Computed values

When Hg4SbF5 (C2) is calculated with r2SCAN+rVV10, the density is 9.00 g/cm³ and the energy above competing phases is 34 meV/atom.

When Cu2MnSi (I4/mmm) is calculated with r2SCAN, the volume is 12 Å³/atom.